DFT results

PBE0-D3(BJ)/SMD//B3LYP-D4 with no outer waters and a literature proton hydration energy run on aqueous acid–base equilibrium [TiO(H3SiO4)2(H2O)3] ⇌ H⁺ + [Ti(H3SiO4)2(OH)3(H2O)]⁻, ligand, in any protonation state: silicate (remark: the same calculation in ωB97M-V/SMD missed its lab check; the method's mean absolute error on like measurements is 4.1 log units) finished: acidity constant pK_a at 25 °C = 6.3
ωB97M-V/SMD//B3LYP-D4 with 12 explicit outer waters run on H⁺ release from [Sn(C2H9N2)(OH)(H2O)2]²⁺ yielding [Sn(C2H8N2)(OH)]⁺ + 2 H2O in water, ligand, in any protonation state: ethylenediamine (remark: this method missed its lab check; the method's mean absolute error on like measurements is 1.6 log units) finished: acidity constant pK_a at 25 °C = 5.2, ΔG°_rxn(25 °C) = 29.9 kJ mol⁻¹
r2SCAN-D4/SMD//B3LYP-D4 with 12 explicit outer waters run on aqueous acid–base equilibrium [Ru(C2O4)(H2O)4] ⇌ H⁺ + [Ru(C2O4)(OH)(H2O)3]⁻, ligand, in any protonation state: oxalate (remark: the same calculation in ωB97M-V/SMD missed its lab check; the method's mean absolute error on like measurements is 2.6 log units) finished: acidity constant pK_a at 25 °C = 6.8
ωB97M-V/SMD//B3LYP-D4 with 12 explicit outer waters run on the aqueous equilibrium [Ce(C2O4)2(H2O)4]⁻ + H2O ⇌ [Ce(C2O4)2(OH)(H2O)4]²⁻ + H⁺, ligand, in any protonation state: oxalate (remark: this method missed its lab check; the method's mean absolute error on like measurements is 1.6 log units) finished: acidity constant pK_a at 25 °C = 12.1, ΔG°_rxn(25 °C) = 68.9 kJ mol⁻¹
r2SCAN-D4/SMD//B3LYP-D4 with 12 explicit outer waters run on solution-phase equilibrium [Cd(HSO4)(H2O)5]⁺ ⇄ [Cd(SO4)(H2O)5] + H⁺ (solvent: water), ligand, in any protonation state: sulfate (remark: the same calculation in ωB97M-V/SMD missed its lab check; the method's mean absolute error on like measurements is 2.6 log units) finished: acidity constant pK_a at 25 °C = -2.8
ωB97M-V/SMD//B3LYP-D4 with 12 explicit outer waters run on aqueous-phase conversion of [Sn(NO3)(H2O)3]⁺ to [Sn(NO3)(OH)(H2O)] with release of H2O and H⁺, ligand, in any protonation state: nitrate (remark: this method missed its lab check; the method's mean absolute error on like measurements is 1.6 log units; a species may have a lower form) finished: acidity constant pK_a at 25 °C = 3.5, ΔG°_rxn(25 °C) = 19.8 kJ mol⁻¹
r2SCAN-D4/SMD//B3LYP-D4 with 12 explicit outer waters run on conversion of [Te(HO2)(OH)3(H2O)] to [TeO(HO2)(OH)2]⁻ in water by H⁺ dissociation coupled with H2O elimination, ligand, in any protonation state: peroxide (remark: the same calculation in ωB97M-V/SMD missed its lab check; the method's mean absolute error on like measurements is 2.6 log units) finished: acidity constant pK_a at 25 °C = 4.1
ωB97M-V/SMD//B3LYP-D4 with no outer waters and a literature proton hydration energy run on conversion of [Sr(C6H6O7)(H2O)6] to [Sr(C6H5O7)(H2O)5]⁻ in water by H⁺ dissociation coupled with H2O elimination, ligand, in any protonation state: citrate (remark: this method missed its lab check; the method's mean absolute error on like measurements is 4.1 log units) finished: acidity constant pK_a at 25 °C = 3.6, ΔG°_rxn(25 °C) = 20.6 kJ mol⁻¹
ωB97M-V/SMD//B3LYP-D4 with no outer waters and a literature proton hydration energy run on the aqueous equilibrium [Ga(C2H3N3)2(H2O)4]³⁺ ⇌ [Ga(C2H3N3)2(OH)(H2O)3]²⁺ + H⁺, ligand, in any protonation state: 1,2,4-triazole (remark: this method missed its lab check; the method's mean absolute error on like measurements is 4.1 log units) finished: acidity constant pK_a at 25 °C = -3.2, ΔG°_rxn(25 °C) = -18.5 kJ mol⁻¹
r2SCAN-D4/SMD//B3LYP-D4 with no outer waters and a literature proton hydration energy run on aqueous acid–base equilibrium [Fe(C2H6O7P2)(H2O)4] ⇌ H⁺ + [Fe(C2H5O7P2)(H2O)4]⁻, ligand, in any protonation state: 1-hydroxyethane-1,1-diphosphonate (remark: the same calculation in ωB97M-V/SMD missed its lab check; the method's mean absolute error on like measurements is 4.0 log units) finished: acidity constant pK_a at 25 °C = 5.5
r2SCAN-D4/SMD//B3LYP-D4 with 12 explicit outer waters run on aqueous-phase conversion of [Fe(C2H7O7P2)(H2O)5]⁺ to [Fe(C2H6O7P2)(H2O)4] with release of H2O and H⁺, ligand, in any protonation state: 1-hydroxyethane-1,1-diphosphonate (remark: the same calculation in ωB97M-V/SMD missed its lab check; the method's mean absolute error on like measurements is 2.6 log units) finished: acidity constant pK_a at 25 °C = -0.8
ωB97M-V/SMD//B3LYP-D4 with 12 explicit outer waters run on conversion of aqueous [Ca(C6H5O2)(H2O)5]⁺ and H2O into [Ca(C6H4O2)(H2O)6] and H⁺, ligand, in any protonation state: catecholate (remark: this method missed its lab check; the method's mean absolute error on like measurements is 1.6 log units) finished: acidity constant pK_a at 25 °C = 9.6, ΔG°_rxn(25 °C) = 54.9 kJ mol⁻¹